With r²SCAN+rVV10, we obtain for La<sub>2</sub>NiGa<sub>10</sub> [I4/mmm, no. 139] a net moment of 0.00 μB per atom.
Calculations on In<sub>2</sub>V<sub>2</sub>O<sub>7</sub> [Pnma, no. 62] with r²SCAN+U yield a largest atomic moment of 0.81 μB, a magnetisation of 0.19 T and a lead of parallel spins over the best other order of 3.3 meV per magnetic atom.
With TASK, we obtain for ZnBeSi<sub>2</sub>N<sub>4</sub> [I-4, no. 82] a theoretical excess of the least direct gap over the band gap in TASK of 0.19 eV.
With HSEsol, we obtain for Mg<sub>8</sub>Cd<sub>23</sub>ZnSe<sub>32</sub> [P-42m, no. 111] a theoretical band gap of 1.95 eV.
Calculations on the (101) facet of Li<sub>2</sub>CaHfF<sub>8</sub> [I-4, no. 82] with r2SCAN yield a surface energy of 0.68 J/m².
Calculations on α-NiS with HSE06 yield a theoretical least direct gap of 2.56 eV.
With r²SCANh, we obtain for Mg<sub>15</sub>HgGa<sub>8</sub>P<sub>8</sub>N<sub>32</sub> [P1, no. 1] a theoretical band gap of 3.60 eV.
Calculations on ZnInAsSe [Pmn21] with r²SCAN+rVV10 yield a bulk modulus of 62 GPa.
With r2SCAN, we obtain for the (201) facet of ordered Hf<sub>0.25</sub>Ti<sub>0.75</sub>N [Cmmm, no. 65] a work function of 2.51 eV.
Calculations on the (10-12) facet of NiAs-type ScTe with r²SCAN+rVV10 yield a surface energy of 0.89 J/m².
With the study of a defect (r²SCAN+rVV10, along one configuration coordinate), we obtain for copper at the magnesium position in Mg<sub>4</sub>TeSe<sub>2</sub>S [P-4m2, no. 115] a width of the defect's emission band at half its height, at 300 K of 0.28 eV and a defect's Huang-Rhys factor of 6.7.
Calculations on LiScO<sub>2</sub> [R-3m, no. 166] with r2SCAN yield a volume of 10.1 Å³ per atom.